First-principles data

Q: What does DFT (LDA) give for MoCuAl4 (101) [P4/mmm] (t_film = 16.9 Å)?
A: The work function is 4.50 eV.

Q: What does DFT (r2SCAN) give for the (110) surface of Sr3CaZn2 [P4mm] (10.9 Å film)?
A: The work function is 2.75 eV.

Q: What does DFT (LDA) give for K2LiAlP2 [Ibam]?
A: The formation energy is -0.71 eV/atom.

Task: estimate the DFT (r2SCAN) result for Y2Ag2Te3Se [P-3m1].
Answer: hole mass (harmonic mean over directions) 0.259 m_e and energy of mixing from YAgSe2 and YAgTe2 in the P-3m1 structure 10.98 meV/atom